First-principles data

compound; system; functional; remark; a_iso(⁷³Ge) [MHz]; b(⁷³Ge) (hyperfine tensor with A∥ = a + 2b) [MHz]
diamond-cubic germanium; indium-vacancy complex (InGe–VGe), at the measured lattice, charge -2, spin 1/2, about C2h symmetry, nucleus: Ge with 4 Ge at 2.44 to 2.45 Å, 4.13 Å from the atom with the most spin, mean of 4 alike, the lower in isotropic coupling's size of 2 such; PBEsol on HSE06 geometries; "probably depends on the cell's size; sensitive to the k-mesh; the isotropic part lacks core polarization"; -2.54; -1.17